First-principles data

formula & system & functional & remark & ETS − EIS, with the reactants adsorbed separately as the initial state [eV] \\
\hline
reaction Ru(C2H5)Cp(CO)2* + H* → Ru(C2H5)(CO)2* + CpH* on Ru(0001) precovered with 7.5 H per nm² & 1.59 nm² cell & optB88-vdW//rev-vdW-DF2 & the same calculation in rev-vdW-DF2 missed its lab check on clean surfaces' barriers; a lower path, on which other bonds change too, may exist; DFT didn't follow the whole path & 1.60 \\